Simulation summary

1. La2CoCu (space group P4/mmm): DFT (r2SCAN) CIELAB lightness L* 77, CIELAB a* -5, b* coordinate in CIELAB colour space -4, C*ab 6